{"compound": "CsRbSnCl6", "space_group": "F-43m", "method": "MACE-MPA-0 (machine-learned potential)", "G_VRH [GPa]": 5.12, "isotropic Young's modulus in the Voigt–Reuss–Hill (VRH) scheme [GPa]": 12.65, "ω_max(Γ) of the simulation cell [cm^-1]": 286.9, "mixing enthalpy with respect to Fm-3m Cs2SnCl6 and Fm-3m Rb2SnCl6 [meV/atom]": 1.596, "Poisson's ratio (Hill)": 0.236, "vL (polycrystal) [km s⁻¹]": 2.202}
{"compound": "BeZrB", "space_group": "P-6m2", "system": "scandium-for-zirconium substitution (ScZr), 1 in every 8 substituted", "method": "r2SCAN meta-GGA", "energy of substitution [eV]": 0.88}
{"compound": "NbMoCN", "space_group": "R3m", "method": "DFT (PBE)", "D(E) averaged from about 0.4 eV below to about 0.4 eV above EF [states/eV per atom]": 0.421}
{"compound": "SrLa(11-20) surface", "space_group": "P-6m2", "system": "film 7.7 angstroms in thickness", "method": "DFT (PBEsol)", "average nearest-neighbor distance ⟨dNN⟩ [angstrom]": 3.535, "z_max − z_min of the slab's atomic positions [angstrom]": 6.372, "closest atom–atom distance [angstrom]": 3.242}